DFT results

HfO2 (P4_2/nmc), (100) facet, 8.9 Å thick by r2SCAN meta-GGA (remark: doubtful: it includes the strain energy of another functional's geometry) -> surface energy σ 1.76 J/m^2
orthorhombic PtSi, (010) facet, 7.2 Å thick by DFT (PBEsol) -> surface energy σ 1.71 J/m^2
KSbSe2 (P2/c), (001) facet, 6.3 Å thick by PET-OMat-S+D3(BJ) (machine-learned potential) -> surface energy σ 0.26 J/m^2
MgSiO3 (C2/m), (001) surface, 5.6 Å film by PBE+D3(BJ) (remark: doubtful: it includes the strain energy of another functional's geometry) -> surface energy σ 1.68 J/m^2
YbZrSi2 (Amm2), (010) facet, 8.2 Å thick by MACE-MPA-0 (machine-learned potential) -> surface energy σ 1.50 J/m^2
CoAl (P-6m2), (11-20) surface, 4.1 Å film by DFT-LDA (remark: doubtful: it includes the strain energy of another functional's geometry) -> surface energy σ 2.61 J/m^2
NaAlSSe (R3m), (11-20) facet, 12.6 Å thick by DFT (PBE) (remark: doubtful: it includes the strain energy of another functional's geometry) -> surface energy σ 0.35 J/m^2
MoC (P63/mmc), (10-10) surface, 10.0 Å film by DFT (PBEsol) -> surface energy σ 2.50 J/m^2
Zr (Fm-3m), (001) surface, 6.7 Å film by MEAM (force field) -> surface energy σ 2.59 J/m^2; vs lab value: Zr (α (hcp), P63/mmc): mean surface energy = 1.9 J/m²
bcc Fe, (110) facet, 22.0 Å thick by DFT (PBEsol) (remark: doubtful: it includes the strain energy of another functional's geometry) -> surface energy σ 2.88 J/m^2; vs lab value: Fe (bcc, Im-3m): mean surface energy = 2.1 J/m²
HfSiO (P4/nmm), (100) facet, 8.2 Å thick by DFT (PBE) -> surface energy σ 1.08 J/m^2
wurtzite MgTe (P63mc), (11-20) surface, 11.5 Å film by DFT (PBE) -> surface energy σ 0.29 J/m^2
InBP2 (P3m1), (11-20) facet, 5.4 Å thick by PET-OMat-S (machine-learned potential) -> surface energy σ 0.21 J/m^2
ScTaC2 (R-3m), (11-20) facet, 9.5 Å thick by PET-MAD-S 1.6 (machine-learned potential) -> surface energy σ 3.26 J/m^2
rock-salt CdS, (110) facet, 17.2 Å thick by PET-MAD-S 1.6 (machine-learned potential) -> surface energy σ 0.80 J/m^2
Al3B2P5 (Imm2), (100) facet, 5.4 Å thick by PET-OMAD-S (machine-learned potential) -> surface energy σ 1.11 J/m^2
LiNO2 (Imm2), (100) surface, 9.9 Å film by DFT (PBEsol) (remark: doubtful: it includes the strain energy of another functional's geometry) -> surface energy σ 0.14 J/m^2
Hg3S2Te (P3m1), (11-20) facet, 4.4 Å thick by PET-MAD-S 1.6 (machine-learned potential) -> surface energy σ 0.14 J/m^2
tetrataenite (NiFe), (110) facet, 10.5 Å thick by DFT (PBE) (remark: doubtful: it includes the strain energy of another functional's geometry) -> surface energy σ 2.59 J/m^2
Hf4CN2 (I4/mmm), (100) facet, 11.2 Å thick by WC (remark: doubtful: it includes the strain energy of another functional's geometry) -> surface energy σ 1.91 J/m^2
wurtzite ZnSe (P63mc), (11-20) surface, 8.1 Å film by DFT (PBEsol) (remark: doubtful: it includes the strain energy of another functional's geometry) -> surface energy σ 0.42 J/m^2; vs lab value: ZnSe (F-43m): surface energy = 0.6 J/m² ((110) face, fracture energy, fracture experiments)
Ni3Sn4 (C2/m), (001) facet, 5.1 Å thick by DFT-LDA (remark: doubtful: it includes the strain energy of another functional's geometry) -> surface energy σ 1.07 J/m^2
ZrB12 (Fm-3m), (001) facet, 7.4 Å thick by r2SCAN meta-GGA (remark: doubtful: it includes the strain energy of another functional's geometry) -> surface energy σ 4.04 J/m^2
AuAg (R-3m), (11-20) facet, 7.3 Å thick by DFT (PBE) -> surface energy σ 0.90 J/m^2